Formula & System & Functional & Remark & Segregation energy from its most stable site in bulk Cu (negative if bound) (most stable site) [eV] \\
\hline
Ru-decorated Σ27 (115)[1-10] STGB in face-centered cubic Cu & 1.0 solute atoms/nm² & RPBE & the same calculation in r2SCAN missed its lab check; may depend on the cell's size & -0.09 \\